Computed values

Zr$_{2}$BCl$_{2}$ [P$\bar{3}$m1] / r²SCAN+rVV10 / D$_{calc}$ 4.56 g/cm³ / formation energy with respect to competing phases -82 meV per atom / cohesive energy 5.84 eV/atom / DOS at E$_{F}$ 0.22 per eV per atom
NaZnPO$_{4}$ [Cmcm] / DFT-r2SCAN / magnetic moment 0.0 μB per atom